formula	symmetry	theory	result
Pd₇Ca₃Ge₄	#12	r2SCAN meta-GGA	mean Bader effective charge Q_B of Ca 1.40 e; mean Bader effective charge Q_B of Pd -0.57 e; mean Bader effective charge Q_B of Ge -0.05 e
Mo2CoNi	Pmmm	r2SCAN meta-GGA	mean Bader effective charge Q_B of Mo 0.43 e; mean Bader effective charge Q_B of Co -0.35 e; mean Bader effective charge Q_B of Ni -0.50 e
NpBaK₂Se₄	#10	r²SCAN+rVV10	mean Bader effective charge Q_B of K 0.80 e; mean Bader effective charge Q_B of Ba 1.41 e; mean Bader effective charge Q_B of Np 1.94 e; mean Bader effective charge Q_B of Se -1.24 e
Ga₃Co₄Sc₂	#64	r2SCAN meta-GGA	mean Bader effective charge Q_B of Sc 1.54 e; mean Bader effective charge Q_B of Co -0.58 e; mean Bader effective charge Q_B of Ga -0.25 e
PbZrO3	Cm	r2SCAN meta-GGA	mean Bader effective charge Q_B of Pb 1.37 e; mean Bader effective charge Q_B of Zr 2.66 e; mean Bader effective charge Q_B of O -1.34 e
EuRu4B4	I41/acd	r2SCAN meta-GGA	mean Bader effective charge Q_B of Eu 1.44 e; mean Bader effective charge Q_B of Ru -0.12 e; mean Bader effective charge Q_B of B -0.24 e
CsClF₂	#58	r2SCAN meta-GGA	mean Bader effective charge Q_B of Cs 0.94 e; mean Bader effective charge Q_B of Cl 0.26 e; mean Bader effective charge Q_B of F -0.60 e
BaYb6Si7O24	P21/m	r2SCAN meta-GGA	mean Bader effective charge Q_B of Ba 1.67 e; mean Bader effective charge Q_B of Yb 2.23 e; mean Bader effective charge Q_B of Si 3.33 e; mean Bader effective charge Q_B of O -1.60 e
SrRhGa2	R-3m	r2SCAN meta-GGA	mean Bader effective charge Q_B of Sr 1.39 e; mean Bader effective charge Q_B of Rh -1.22 e; mean Bader effective charge Q_B of Ga -0.08 e
Sn₅Na	#113	r2SCAN meta-GGA	mean Bader effective charge Q_B of Na 0.83 e; mean Bader effective charge Q_B of Sn -0.17 e
AlFe₅Nb₂B₂	#127	r2SCAN meta-GGA	mean Bader effective charge Q_B of Nb 1.26 e; mean Bader effective charge Q_B of Fe -0.58 e; mean Bader effective charge Q_B of Al 1.83 e; mean Bader effective charge Q_B of B -0.73 e
BaYBO4	P21/m	r2SCAN meta-GGA	mean Bader effective charge Q_B of Ba 1.61 e; mean Bader effective charge Q_B of Y 2.21 e; mean Bader effective charge Q_B of B 2.39 e; mean Bader effective charge Q_B of O -1.55 e
Mg3Ni2Ge2	Pbcm	r2SCAN meta-GGA	mean Bader effective charge Q_B of Mg 1.58 e; mean Bader effective charge Q_B of Ni -1.10 e; mean Bader effective charge Q_B of Ge -1.28 e
Ba4Al3Ge	Pmm2	r2SCAN meta-GGA	mean Bader effective charge Q_B of Ba 1.11 e; mean Bader effective charge Q_B of Al -0.83 e; mean Bader effective charge Q_B of Ge -1.96 e
PtCo₂Si₂	#127	r2SCAN meta-GGA	mean Bader effective charge Q_B of Co -0.28 e; mean Bader effective charge Q_B of Pt -0.68 e; mean Bader effective charge Q_B of Si 0.62 e
TbPd2Ge	Pnma	r2SCAN meta-GGA	mean Bader effective charge Q_B of Tb 1.65 e; mean Bader effective charge Q_B of Pd -0.75 e; mean Bader effective charge Q_B of Ge -0.16 e